Calculated properties

According to r²SCAN, a (100) film of FeIr2Pt (about 8 Å thick, with Ru for the outermost Fe) (remark: doubtful) has a magnetization M of 0.23 Bohr magnetons per atom. According to LDA, CoNi3Mn4 (#229) has a magnetization M of 2.20 Bohr magnetons per atom. According to HSE06, the (11-20) facet of potassium hexafluoroosmate(V) (KOsF6) (#148) (3.8 Å thick film) has a magnetization M of 0.38 Bohr magnetons per atom. According to PBEsol, Zn2Cr3AlSe8 (R-3m) has a magnetization M of 0.64 Bohr magnetons per atom.